Simulation summary

Within DFT-r2SCAN, monoclinic Na4Li2GeSbS2 (Pm) is found to have a polarization-dependent reflectance difference (633 nm) of 11 points.
Ba5Bi6O18 (P321) was studied in DFT-r2SCAN, where its polarization-dependent reflectance difference (633 nm) equals 0 points, its ⟨ε2^inter⟩ (λ = 800–2500 nm) equals 0.6, its spectrally averaged (700–1350 nm) volume-normalised absorption of a small nanosphere in water equals 35.8 μm² per μm³ and its spectrally averaged (400–700 nm) volume-normalised absorption of a small nanosphere in water equals 8.5 μm² per μm³.
Rb3Ag (P21/m) (wavelength: 633, thickness: 10) was studied in DFT-r2SCAN, where its polarization-dependent reflectance difference (633 nm) equals 34 points.
Within r2SCAN+rVV10, Cu2ZnBeTe4 (I-42m) is found to have a polarization-dependent reflectance difference (633 nm) of 32 points.